Formula  Space group  System  Theory  Remark  Result
α-cristobalite SiO2(101) surface with 4.9 single silanol groups per nm²  -  band of the B-O stretch of O bonded to B and Si (one mode per cell) at the reacting site after the step O-SiMe3* + BCl3 → O-BCl2* + SiMe3Cl (earlier: SiMe3(NMe2) binds at O-H and loses NMe2 as HNMe2), cell area 1.6 nm²  rev-vdW-DF2  the product may have lower forms  mean internuclear distance r of the bonds taking part in the stretch 1.328 Å
amorphous In-Ga-Zn oxide (In:Ga:Zn = 3:1:2)  -  H atom (of a hydroxyl; nearest O at 0.973 and 1.85 Å; its O has Ga at 1.89 Å (which has 5 O), In at 2.27 Å (5 O)) at interstitial H (charge -1; as a hydroxyl; nearest metals Ga at 2.4 Å, Ga at 2.5 Å, In at 2.6 Å, In at 2.7 Å and Zn at 3.2 Å)  HSE06 on r²SCAN geometries  such values missed their lab check, which had only other elements; a learned potential made the glass; it may ionize in a larger cell; metals trap two of the electrons, and in HSE06 such forms are almost never as stable as charge +1  NQCC C_Q for ²H 0.262 MHz; asymmetry parameter η of the electric field gradient tensor 0.09
GaN (gallium nitride)  -  Be interstitial (Be_{i}), charge +2, C3v symmetry, atom: the defect's Be, with 3 N and 6 Ga as neighbours  DFT (r2SCAN)  -  Einstein wavenumber ν̃_E in the stiffest direction with the remaining atoms held fixed 726 1/cm; Einstein wavenumber along the intermediate principal axis (all other atoms fixed) 721 1/cm; Einstein wavenumber along the softest principal axis (all other atoms fixed) 495 1/cm
gas-phase NbH3Cl2 + SiH4 ligand-exchange product complex before dissociation into NbH4Cl and SiH3Cl  -  singlet state  ωB97X-D3(BJ)  -  ΔS(298 K, 1 bar) relative to separated reactants -138.0 J/(mol K); length of the additional Nb-Si bond between the two reactants 2.65 Å; Nb-Si Mayer bond order (extra bond between the reactants) 0.56; length of the additional Nb-H bond between the two reactants 1.86 Å; Nb-H Mayer bond order (extra bond between the reactants) 0.43; length of the additional H-Si bond between the two reactants 1.84 Å
F-terminated m-HfO2(-111) (18.3 F nm⁻²)  -  reaction Hf* + F* + CH3OH(g) → Hf(OCH3)* + HF(g) at a top Hf atom (originally bonded to 6 F; already out on the surface, 6.3 Å from its lattice site), rebuilt surface structure, A_cell = 1.31 nm²  ωB97M-V//r²SCAN+rVV10  not checked against measurements; includes a rearrangement of the surface; the surface has many rebuilt forms, and lower ones may exist; the surface is metastable, as it has a lower form  ΔE_rxn for the ligand-uptake step 0.05 eV
amorphous InGaZnO4 with 6.9 OH per nm²  -  C atom (in C6H17HfN2O; bonded to 2 H, N and C; C-N 1.49 Å, C-C 1.52 Å) of the adsorbed product of the step O-Hf(NEtMe)3* + H2O → O-Hf(NEtMe)2(OH)* + HNEtMe (earlier: Hf(NEtMe)4 binds at O-H and loses NEtMe as HNEtMe), coverage 0.86 per nm²  r²SCAN on r²SCAN+rVV10 geometries  one small patch, and a learned potential made the glass; the surface is metastable, as it has a lower form; the product may have lower forms  Bader atomic charge q(C) in the electronic ground state 0.35 e; net Bader charge of the core-ionized carbon atom, core-hole charge included -0.75 e; adsorbate Bader electron gain in the core-hole state (overstates charge transfer) 0.16
gas-phase dissociative ionization e⁻ + Y(allyl)3 → Y(allyl)2⁺ + allyl + 2 e⁻  -  -  B2GP-PLYP-D3(BJ)//ωB97X-D3(BJ)  not checked against measurements  0 K thermochemical threshold energy 8.28 eV
vacant In site close to the coherent, pseudomorphic In0.5Ga0.5As/InP(001) interface  -  depth in InP = 0.8 Å relative to interface 1, first-shell neighbours 2×As, 2×P  hybrid DFT (HSE06)  one site in one model; a broken-symmetry spin state; this method missed its lab check  Hubbard U of the defect level, U_eff, with q = -2 as the middle charge state 0.40 eV
bare Mo(110) surface  -  band of the symmetric C-H stretch of CH3 bonded to N (one mode per cell) at the reacting site after the step NMe2* → MeN=CH2* + H* (earlier: NMe2 is adsorbed alone), cell area 1.1 nm²  DFT-PBEsol  not checked against measurements; the product may have lower forms  IR intensity per cell with the field normal to the surface 18 km/mol
V_O close to the interface in SiO2/Si(001) model 3  -  5.7 Å into the amorphous SiO2 from interface 1, total charge 0, reaction: Si-Si + NH3 → Si-NH2 + H-Si  r²SCAN+rVV10 + transition-state theory with a kT/h prefactor  one path at one site in one model; an end point may not be fully relaxed; may include a change elsewhere in the stack; more than one step, with one saddle converged; the path dips below its start; not checked against measurements  log10 kf (kf in s⁻¹, ZPE-corrected) at 125 °C -1.2; log10 kf (kf in s⁻¹, ZPE-corrected) at 400 °C 4.8
corundum (Al2O3)  -  Y-Mg pair (Y_{Al}–Mg_{Al}), charge -1, atom: Y with 6 O at 2.04 to 2.31 Å, part of the defect  DFT (r2SCAN)  -  ground-state q_Bader(Y) 2.17 e
CH3CH(CH3)OH(ads) → CH3C(CH3)OH(ads) + H(ads) on Me-amd-precovered (2.5 nm⁻²) Ir(111)  -  1.61 nm² cell, Me-amd: N,N'-dimethylacetamidinate  optB88-vdW//rev-vdW-DF2  the same calculation in rev-vdW-DF2 missed its lab check on clean surfaces' barriers; any barrier to entering the layer is left out  apparent activation energy relative to the gas-phase reactant 0.17 eV
P-4m2 phase of GaAlAs2 in which tellurium substitutes for 6.25% of the arsenic atoms (1.4×10²¹ dopants per cm³)  -  ordered alloy phase, periodic dopants in the neutral charge state, undoped r2SCAN lattice vectors, spin-orbit effects omitted  DFT (r2SCAN)  not checked against measurements; the sampled k-points may miss some valleys  Fermi level position above the CBM 0.539 eV
CuAl intermetallic  C2/m, No. 12  H at a vacancy of Cu near Cu on Al's site, replacing one 4i Al atom whose nearest neighbor is Cu at 2.43 Å, cell with β = 125°  DFT (r2SCAN)  -  Δr(H, nearest ideal Cu site) 1.44 Å
amorphous InGaZnO_x (In/Ga/Zn molar ratio 2/3/1)  -  O atom (bonded to 2 In and 1 Ga; 2.70 Å from the defect) at an O vacancy with one H 5.5 Å away (charge +1; as H on metal; the missing O was bonded to 1 In and 2 Ga; the metals nearest to the vacant site are Ga at 1.8 Å, Ga at 2.1 Å, In at 2.3 Å, Ga at 2.8 Å and Ga at 3.3 Å)  DFT (r2SCAN)  such values missed their lab check; a learned potential made the glass  nuclear quadrupole coupling constant C_Q of ¹⁷O 4.23 MHz; asymmetry parameter η of the electric field gradient tensor 0.78
TiN(001)/amorphous Ta2O5/TiN(001)  -  model's 39 N atoms bonded to six Ti in the electrode in a stack  PBEsol on r²SCAN geometries  atoms' shifts narrowly missed their lab check; one small model of the interface  average initial-state N 1s chemical shift from the mean binding energy in the electrode interior 0.06 eV; minimum N 1s initial-state CLS with respect to the average line position in the electrode interior -0.08 eV; N 1s ΔBE (initial state, max) vs. the electrode-interior average 0.17 eV